DFT results

r²SCAN run on Hg₄CdSeTe₄ in Imm2, orthorhombic, (010) surface, 4.6 Å film finished: mean distance to the nearest neighbour = 2.718 Å, distance between the film's outermost nuclei = 2.985 Å, shortest distance between two atoms = 2.593 Å
r²SCAN run on Sr2HfBiO6 in P21/c, (010) surface, 11.9 Å film finished: mean distance to the nearest neighbour = 2.118 Å, distance between the film's outermost nuclei = 10.89 Å, shortest distance between two atoms = 1.895 Å
r2SCAN+rVV10 run on Mo₂STe₃ in Pmn2₁, orthorhombic, ultrathin sheet, 1 layer finished: mean distance to the nearest neighbour = 2.564 Å, height between the outermost atoms = 3.739 Å, lattice constant a = 3.444 Å, lattice constant b = 5.952 Å
r²SCAN run on Al₂Ru in I4/mmm, tetragonal, (101) surface, 14.6 Å film finished: mean distance to the nearest neighbour = 2.548 Å, distance between the film's outermost nuclei = 13.54 Å, shortest distance between two atoms = 2.515 Å